Simulation summary

crystal & space group & functional & result \\
\hline
ordered ZnS₀.₈Se₀.₂ & R3m, rhombohedral & Stillinger-Weber (force field) & elastic stiffness c44 25.41 GPa \\
ordered Hg₀.₈Zn₀.₂Se & R3m, rhombohedral & PET-OMat-S (machine-learned potential) & elastic stiffness c44 14.20 GPa; Poisson's ratio from the Hill-averaged bulk and shear moduli 0.336; longitudinal wave velocity of the polycrystalline aggregate 2.991 km/s; transverse sound velocity v_t of the polycrystalline aggregate 1.486 km/s; Debye characteristic temperature from elastic data 161.0 K \\
Sc2OSSe & P63mc & SevenNet-0 (machine-learned potential) & elastic stiffness c44 28.82 GPa \\
tetragonal BaWO₄ & - & PBEsol & elastic stiffness c44 27.00 GPa; Poisson's ratio from the Hill-averaged bulk and shear moduli 0.322; longitudinal wave velocity of the polycrystalline aggregate 3.862 km/s; transverse sound velocity v_t of the polycrystalline aggregate 1.978 km/s; Debye characteristic temperature from elastic data 259.4 K \\
barium bismuth antimonide (Ba₄BiSb) & I4mm, tetragonal & PET-MAD-S 1.6 (machine-learned potential) & elastic stiffness c44 14.10 GPa \\
MoSeTe & P6₃mc, hexagonal & PET-OMat-S+D3(BJ) (machine-learned potential) & elastic stiffness c44 16.00 GPa; Poisson's ratio from the Hill-averaged bulk and shear moduli 0.245 \\
Mg₂PCl & P6̄m2, hexagonal & MACE-MPA-0 (machine-learned potential) & elastic stiffness c44 27.13 GPa; Poisson's ratio from the Hill-averaged bulk and shear moduli 0.366; longitudinal wave velocity of the polycrystalline aggregate 5.912 km/s; transverse sound velocity v_t of the polycrystalline aggregate 2.715 km/s; Debye characteristic temperature from elastic data 321.1 K \\
hafnium niobium carbide (Hf₃NbC₄) & R3̄m, rhombohedral & PET-OMat-S (machine-learned potential) & elastic stiffness c44 189.5 GPa; Poisson's ratio from the Hill-averaged bulk and shear moduli 0.210; longitudinal wave velocity of the polycrystalline aggregate 6.432 km/s; transverse sound velocity v_t of the polycrystalline aggregate 3.895 km/s; Debye characteristic temperature from elastic data 556.5 K \\
ordered In₁.₅Al₀.₅S₃ & R3, rhombohedral & PET-OMat-S+D3(BJ) (machine-learned potential) & elastic stiffness c44 22.70 GPa; ω_max(Γ) of the simulation cell 355.9 cm⁻¹; Poisson's ratio from the Hill-averaged bulk and shear moduli 0.344; longitudinal wave velocity of the polycrystalline aggregate 5.149 km/s; transverse sound velocity v_t of the polycrystalline aggregate 2.513 km/s; Debye characteristic temperature from elastic data 305.9 K \\
ordered LiZn₀.₅Cd₀.₅P & P4̄m2, tetragonal & PET-OMat-S (machine-learned potential) & elastic stiffness c44 44.97 GPa \\
strontium zirconium tin oxide (Sr₂ZrSnO₆) & P4/mmm, tetragonal & PBEsol & elastic stiffness c44 78.40 GPa; ω_max(Γ) of the simulation cell 808.4 cm⁻¹; Poisson's ratio from the Hill-averaged bulk and shear moduli 0.259; longitudinal wave velocity of the polycrystalline aggregate 7.020 km/s; transverse sound velocity v_t of the polycrystalline aggregate 4.006 km/s; Debye characteristic temperature from elastic data 553.1 K \\
vanadium molybdenum nitride (VMo₃N₄) & P6₃/mmc, hexagonal & MACE-MPA-0 (machine-learned potential) & elastic stiffness c44 172.4 GPa; ω_max(Γ) of the simulation cell 611.2 cm⁻¹ \\
ordered Mg₀.₅Zn₀.₅O & P4̄m2, tetragonal & SevenNet-0 (machine-learned potential) & elastic stiffness c44 69.14 GPa; Poisson's ratio from the Hill-averaged bulk and shear moduli 0.342; longitudinal wave velocity of the polycrystalline aggregate 6.589 km/s; transverse sound velocity v_t of the polycrystalline aggregate 3.225 km/s; Debye characteristic temperature from elastic data 466.2 K \\
Cu3Ni5 & I4/mmm & SevenNet-l3i5 (machine-learned potential) & elastic stiffness c44 92.97 GPa; Poisson's ratio from the Hill-averaged bulk and shear moduli 0.333 \\
ThRu3B2 & P6/mmm & PET-MAD-S 1.6 (machine-learned potential) & elastic stiffness c44 95.25 GPa; Poisson's ratio from the Hill-averaged bulk and shear moduli 0.281; longitudinal wave velocity of the polycrystalline aggregate 5.748 km/s; transverse sound velocity v_t of the polycrystalline aggregate 3.173 km/s; Debye characteristic temperature from elastic data 441.8 K \\
Ti3Co3Ge2Si & P-62m & MACE-MPA-0 (machine-learned potential) & elastic stiffness c44 109.3 GPa; Poisson's ratio from the Hill-averaged bulk and shear moduli 0.327 \\